r²SCAN predicts that TlFeS2 [Ima2] has a mean altermagnetic splitting of 0.080 eV and a lead of the best altermagnetic order over the best other of 94.6 meV per magnetic atom.